Crystal & System & Method & Remark & log10 of the uptake selectivity for W(110) over Si$_3$N$_4$ (ratio of rates) at 150 °C & log10 of the uptake selectivity for W(110) over Si$_3$N$_4$ (ratio of rates) at 250 °C & log10 of the uptake selectivity for W(110) over Si$_3$N$_4$ (ratio of rates) at 350 °C \\
\hline
bare W(110) versus amorphous Si3N4 with 4.3 NH2 and 4.3 NH per nm² & initial uptake of HfCl4 after the inhibitor diethyl disulfide (100 Pa; a layer with a one-molecule gap in each cell wherever it stays), precursor at 10 Pa & transition-state theory on optB88-vdW//r2SCAN+rVV10 (no better than guessing on published processes) & r2SCAN+rVV10 missed its lab check on sticking probabilities; first steps on ideal surfaces, not a film's selectivity; one patch of a glass that a learned potential made; the slab has a lower form; this approach missed its lab check on selectivity; uptake on Si3N4 may be too high; uptake on W(110) is rough & 0.0 & -0.1 & -0.7 \\